First-principles data

MoN$_2$Zn [P6$_3$mc], interstitial Na atom by r2SCAN meta-GGA (remark: with the framework broken) => interstitial sodium binding energy -3.45 eV
orthorhombic As$_2$Si by the Wannier-Mott model (on r2SCAN's masses and permittivity) (remark: by the Wannier-Mott model) => calculated excitonic binding energy entering the optical bandgap 0.03 eV
GeSb$_2$Se$_4$ [R$\bar{3}$m] by HSE06 hybrid DFT => calculated bandgap 0.46 eV
Ga$_2$O$_8$V$_3$ [R$\bar{3}$m] by r2SCAN+rVV10 => mean atomic volume 10.5 Å^3/atom
wurtz-kesterite Ag$_2$S$_4$SiZn by r2SCAN meta-GGA => ρ 4.36 g/cm3, energy relative to the most stable decomposition products -16 meV/atom, crystal binding energy relative to isolated atoms 3.56 eV atom⁻¹; vs observed: density 4.366 g/cm³ (monoclinic, calculated from X-ray cell)
rhombohedral Al4C3 [R-3m], (0001) surface by the study of adsorption in HSE06 (starting from r2SCAN's structures) (remark: at this coverage) => HSE06 adsorption energy of H 1.21 eV
Fe$_{19}$O$_{48}$Si$_{12}$(0 1 $\bar{1}$) slab [P$\bar{1}$] by r2SCAN meta-GGA (remark: perhaps lowered by a distortion) => E$_{surf}$ 0.90 J m⁻²
Os$_{17}$Zr$_{54}$ [Immm] by r2SCAN meta-GGA => ΔE$_f$ -0.28 eV atom⁻¹
BaO$_8$P$_2$Pt [C2/m] by r2SCAN+rVV10 => mean atomic volume 13.2 Å^3/atom
Sc2Fe [I4/mmm] by r2SCAN meta-GGA => mean atomic volume 18.6 Å^3/atom
Al$_7$Mg$_2$ [C2/m], elements: metals by r2SCAN meta-GGA => lowest antisite pair formation energy 0.04 eV
AgCsTe$_3$ [C2/c] by r2SCAN meta-GGA => calculated bandgap 0.52 eV
P$_4$S$_6$ [P2$_1$/m] by r2SCAN+rVV10 => ρ 2.24 g/cm3, energy relative to the most stable decomposition products 49 meV/atom, crystal binding energy relative to isolated atoms 3.42 eV atom⁻¹
α-N$_4$Si$_3$(10$\bar{1}$0) slab [P31c] by r2SCAN meta-GGA (remark: may be polar) => E$_{surf}$ 2.86 J m⁻²; vs observed: N4Si3 (phase not stated): mean surface energy 1.8 J/m² (powder, clean, not oxidised)
BaBiO$_3$ [R3] by HSE06 hybrid DFT => calculated bandgap 2.75 eV
Y4Se3S [Cmmm], (010) surface by r2SCAN meta-GGA => E$_{surf}$ 0.59 J m⁻²
BaLu$_{24}$O$_{48}$Sr$_{11}$ [Imm2] by HSE06 hybrid DFT => calculated bandgap 4.68 eV
W5Si3-type Cr$_5$Si$_3$ by DFT (PBEsol) => magnetization M 0.00 μB per atom
BeO$_4$Zn$_3$ [I$\bar{4}$2m], neutral vacancy on the Zn sublattice, Zn-rich by r2SCAN meta-GGA => defect formation energy 5.90 eV
CuGdO$_3$ [Pnma] by HSE06 hybrid DFT (remark: the magnetic order is undecided) => maximum local moment m$_{max}$ 6.89 μB, μ$_{0M}$ 0.00 T, energy advantage of parallel spin alignment over the best alternative arrangement -0.7 meV per magnetic atom
Pt3Bi4Te2 [P31m] by optB86b-vdW => calculated bandgap 0.00 eV
Cd$_7$Te$_8$Zn(3 3 1) slab [F$\bar{4}$3m] by r2SCAN+rVV10 => E$_{surf}$ 0.47 J m⁻²
AuBa [Pnma] by r2SCAN meta-GGA => shear modulus 13 GPa, Young modulus 34 GPa
CrHo$_3$O$_6$ [R$\bar{3}$] by r2SCAN+U => bulk modulus 169 GPa